Calculated properties

When TiBiSc2O6 [R3, rhombohedral] (cell parameters taken from TiBiFe2O6) is calculated with PBEsol, the magnetization M is 0.09 μ_B/atom. We ran HSE06 on orthorhombic MnGeTe$_{2}$ [Pmmm, no. 47] (remark: doubtful: the gap is so narrow that the bands may be crossed or inverted) and found that its calculated VBM–CBM gap is 0.13 eV. When rock-salt titanium nitride (-2% [001] uniaxial strain) is calculated with PBE (remark: without LO-TO splitting), the top zone-centre optical mode is 566 1/cm. When trigonal In$_{4}$TeSe$_{2}$S [P3m1, no. 156] is calculated with HSE06@PBE, the calculated lowest direct bandgap is 0.862 eV.